S substituting for Si at the (114)[1-10] symmetric tilt grain boundary in C11b WSi2 (substituting for Si 0.2 Å from the boundary plane, one solute atom per 0.82 nm²) was studied in r2SCAN (remark: not checked against measurements), where its solute segregation energy, referenced to a substitutional site in bulk WSi2 (negative values favour segregation) equals -1.43 eV.